FeCo2Rh (I4/mmm, no. 139) / GGA-PBEsol / net spin moment 1.51 μ_B/atom
Y4GaInN6 (C2/m) / mBEEF / hole eff. mass (directional harmonic avg.) 0.580 m₀
Mg2LuBiO6 (R3, no. 146) / WC / electron effective mass 0.41 m₀
Ag2HgSiSe3Te (Cm) / HSE / atomic volume 27.3 Å3/atom